Formula; Symmetry; System; Functional; Remark; Result
breaking of the Si-N bond in a cluster model of SiCN, Si(CH3)2(NH2)-NHSiH3, on reaction with H2PO4⁻ in the aqueous phase; -; 3 extra explicit H2O, [etchant] = 1 M, associative pathway; ωB97M-V/C-PCM//B3LYP-D4; "this method missed its lab check; ωB97M-V's Si-N barriers are far below those from measured etch rates"; "Gibbs free energy barrier at 25 °C (largest rise from the reactants or any preceding minimum) 62.1 kJ mol⁻¹; log10 of the pseudo-first-order Eyring rate constant per bond in s⁻¹ at 25 °C and 1 mol/L etchant 1.9"
zinc-blende SiGe; -; P-P pair (P_Si–P_Ge), an ordered alloy, charge +1, C3v symmetry, atom: the defect's P nearest to Si, with 3 Si and 1 P as neighbours; r²SCAN; -; "Einstein wavenumber ν̃_E in the stiffest direction with the remaining atoms held fixed 333 cm⁻¹; Einstein wavenumber along the intermediate principal axis (all other atoms fixed) 333 cm⁻¹; ν̃_E (softest axis, all other atoms fixed) 224 cm⁻¹"
a single Nb adatom on monolayer WS2; -; -; r2SCAN+rVV10; -; "shortest adatom–S bond length at the saddle point of the hop with the lowest activation energy 2.45 Å; saddle-point height over the outermost atom of the clean surface, lowest-energy hopping path 1.88 Å; Bader charge at the transition state of the lowest-barrier hop 0.68 e; adatom local spin magnetic moment, magnitude, by Hirshfeld analysis at the saddle of the minimum-barrier hop 3.65 Bohr magnetons"
a-InGaZnO (In:Ga:Zn = 1:1:2); -; "O atom (bonded to 1 In, 1 Ga and 1 Zn; 3.80 Å from the defect) at interstitial H (charge +1; as a hydroxyl; nearest metals Zn at 2.4 Å, In at 2.6 Å, In at 2.7 Å, Zn at 2.9 Å and Zn at 3.0 Å)"; HSE06 on r2SCAN geometries; "such values missed their lab check; a learned potential made the glass"; ¹⁷O quadrupole coupling C_Q (eQV_zz/h) 3.57 MHz
CH3CH2OH adsorbed on Rh(111) precovered with 3.0 PF3 per nm²; -; 1.01 nm² cell; optB88-vdW//rev-vdW-DF2; the same calculation in rev-vdW-DF2 missed its lab check on clean surfaces; "surface binding energy of the adsorbate, E_b (negative if bound) -0.98 eV; coverage-induced change in adsorption energy from the clean surface (positive if weaker) -0.17 eV"
Si(110) with a monolayer of F (one on each outermost Si atom); -; etch step (*Si)(*SiF)2SiF + F2(g) → (*Si)(*SiF)SiF2 + *SiF2 (F2 breaking the Si-Si chain bond), simulation box with 1.25 nm² in-plane area; HSE06-D3(BJ)//r2SCAN+rVV10; not checked against measurements; adsorption energy E_ads before reaction (negative = exothermic) -0.05 eV
fluorinated α-Al2O3(1-102), with 8.2 terminal F and 8.2 bridging F per nm²; -; recoil ejection of AlF3 from the surface, kick along the outward normal to the group AlF3 as a whole with ligands that it shared with its neighbours, which has 3 Al-O and 4 F-Al bonds to the surface and whose Al lies 1.57 Å below the highest atom, 1.22 nm² cell at 0 K; r2SCAN+rVV10 on r2SCAN geometries; not checked against measurements; energy required to fully detach neutral AlF3 without re-optimisation of either fragment 11.79 eV
the reaction SiBr3Cl* → SiBr3* + Cl* on Sc/Si-terminated ScSi(010) (axes c < a < b); -; -; harmonic transition-state theory on optB88-vdW//rev-vdW-DF2; "the same calculation in rev-vdW-DF2 missed its lab check on barriers; the path may rise further; it probably has a faster way to split; only an estimate, as no saddle converged; further bonds break past the saddle"; "log10 of the rate constant of the forward reaction in s⁻¹ at 200 °C 12.2; log10 of the rate constant of the forward reaction in s⁻¹ at 300 °C 12.2; log10 of the rate constant of the forward reaction in s⁻¹ at 400 °C 12.2; log10(k_rev/s⁻¹) at 300 °C, per site at unit coverages 0.8; log10 of the reaction probability per gas-surface collision at 300 °C 0.0"
amorphous SiO2 with 4.1 OH per nm²; -; "etch step (*O)2SiF2 + HCl(g) + NH3(g) → (*O)SiClF2 + *OH + NH3(g) (HCl breaking the Si-O back bond, with NH3 as the proton's relay; once the site has reacted with 1 HF), at the Si that starts bonded to F at 1.57, F at 1.58, O at 1.60 and O at 1.61 Å, whose 1.61 Å bond breaks, 1.45 nm² cell"; HSE06-D3(BJ)//r2SCAN+rVV10 with a ωB97M-V cluster correction; "not checked against measurements; one patch of a glass that a learned potential made; one site of one small amorphous model; the surface is metastable, as it has a lower form"; E_rxn (non-interacting products minus non-interacting reactants) -0.05 eV
zircon-type hafnium orthosilicate; -; H-Ti pair (H_i–Ti_Hf), charge-state-specific ground-state geometry; HSE06; "the pair may not be bound; not checked against measurements"; "(0/2−) CTL above the VBM 5.26 eV; dε(0/-2)/dP, referenced to the VBM 7 meV/GPa; pressure coefficient of E_C − ε(0/-2) 17 meV/GPa"
cubic aluminium antimonide; F-43m; N_Sb at the (111) intrinsic stacking fault, net charge 0 e; HSE06 on r2SCAN geometries (VASP); not checked against measurements; "E_seg at the site nearest the fault plane, negative for binding -0.007 eV; segregation energy to the near-fault site favored by r2SCAN, though not by this method, with negative values indicating binding 0.006 eV"
pristine NiAl(110); -; ordered monolayer of the phosphonic acid C10H6F17O3P (R-PO(OH)2 → RPO3H* + ½ H2, R = 1H,1H,2H,2H-perfluorodecyl), coverage 2.47 molecules nm⁻², 2 per surface cell; optB88-vdW on rev-vdW-DF2 geometries; not checked against measurements; monolayer formation energy per molecule from the uncoated substrate and the vapor (negative values favorable) -3.46 eV
monoclinic hafnium dioxide; -; Si-S pair (Si_Hf–S_O), charge -1, spin 1/2, on the O site with 4 Hf at a mean 2.20 Å, about C1 symmetry, nucleus: Si with 3 O at 1.66 to 1.70 Å and 1 S at 2.26 Å, part of the defect and with the most spin; r2SCAN on HSE06 geometries; this charge is never the stable one; net spin within the atom's Voronoi cell 0.390 electrons
elementary step Ir(cyclo[C(CH2)CHCHCHCH])(ads) → Ir(ads) + cyclo[C(CH2)CHCHCHCH](ads) on Ir(211) at an O precoverage of 3.7 nm⁻²; -; slab area 1.09 × 10⁻¹⁴ cm² per cell; r2SCAN+rVV10//rev-vdW-DF2; "the same calculation in rev-vdW-DF2 missed its lab check on clean surfaces' barriers; the barrier may be far too high, as the path may not begin at the reactant's lowest pose; the layer rearranges into a higher form than its reference, and a lower one may exist; DFT didn't follow the whole path"; "E_TS − E_IS, with the adsorbed reactant as initial state 1.80 eV; activation energy of the reverse reaction from the separately adsorbed products 1.45 eV"
zinc-blende gallium(III) arsenide; -; vacancy-Be pair (V_As–Be_Ga), spin-polarized, total moment 0 μB at charge state 0 and 1 μB at charge state -1, not the lowest-energy structure but a metastable one at charge state 0; HISS; "one charge is never the lowest (negative U); such values missed their lab check"; "vertical photoionization energy for electron emission from charge state -1 0.80 eV; vertical optical emission energy, defect to valence band, charge -1 before capture 0.91 eV"
gaseous HfCl(OH)2; -; name: chlorodihydroxohafnium; binary-encounter-Bethe (BEB) theory on G0W0 levels//ωB97X-D3(BJ); not checked against measurements; "50 eV total electron ionisation (EI) cross-section 11.8 Å²; 70 eV total electron ionisation (EI) cross-section 12.4 Å²; 100 eV total electron ionisation (EI) cross-section 12.1 Å²; 200 eV total electron ionisation (EI) cross-section 9.74 Å²; 500 eV total electron ionisation (EI) cross-section 5.80 Å²; 1000 eV total electron ionisation (EI) cross-section 3.53 Å²"